amorphous InGaZnO4 of low density (5.53 g/cm³), O atom (neighbours Ga at 1.93 Å (which has 4 O), Zn at 2.01 Å (4 O), Zn at 2.08 Å (4 O), In at 2.18 Å (5 O); 2.56 Å from the defect) at an O vacancy holding two H (charge 0; as two H on metals; the missing O was bonded to 3 In and 1 Ga; nearest metals Ga at 1.9 Å, In at 2.3 Å, In at 2.4 Å, In at 2.8 Å and Zn at 3.3 Å)
functional: HSE06 ΔSCF on r2SCAN geometries
remark: not checked against measurements; a learned potential made the glass; includes a lasting rearrangement of the glass
O 1s binding energy relative to the average for oxygen in the defect-free film: -0.35 eV

amorphous In-Zn oxide (In:Zn = 2:1), O atom (neighbours In at 2.10 Å (which has 5 O), In at 2.15 Å (3 O), In at 2.20 Å (6 O); 3.15 Å from the defect) at an O vacancy (charge 0; the missing O was bonded to 3 In; nearest metals In at 1.6 Å, In at 2.0 Å, In at 2.4 Å, Zn at 3.1 Å and In at 3.5 Å)
functional: r2SCAN ΔSCF
remark: not checked against measurements; a learned potential made the glass
O 1s binding energy relative to the average for oxygen in the defect-free film: -0.18 eV

amorphous SiO2 on amorphous InGaZnO4, O atom (bonded to 1 H at 0.96 Å, 1 Zn at 2.11 Å and 2 In at 2.16 to 2.25 Å; bonded to the added H; 2.1 Å into the amorphous InGaZnO4 from the interface) at a Ga vacancy with added 3 H (charge 0; 3.0 Å into the amorphous InGaZnO4 from the interface) in a stack
functional: r2SCAN ΔSCF on HSE06 geometries
remark: atoms' shifts narrowly missed their lab check; one small model of the interface; includes a wider rearrangement of the stack; an unsure alignment; atoms move off their sites
O 1s chemical shift relative to the same atom in the absence of the defect: 1.83 eV

amorphous In-Zn oxide (In:Zn = 5:1), O atom (of a hydroxyl; neighbours In at 2.11 Å (which has 6 O), In at 2.25 Å (5 O), In at 2.26 Å (6 O); H at 0.982 Å; 0.98 Å from the defect) at interstitial H (charge -1; as a hydroxyl; nearest metals Zn at 2.2 Å, In at 2.3 Å, In at 2.6 Å, In at 2.8 Å and In at 3.4 Å)
functional: r2SCAN ΔSCF
remark: a learned potential made the glass; it may ionize in a larger cell; metals trap two of the electrons, and in HSE06 such forms are almost never as stable as charge +1; without the cell's charged background, about 0.2 eV higher per unit of positive charge
O 1s binding energy relative to the average for oxygen in the defect-free film: 1.41 eV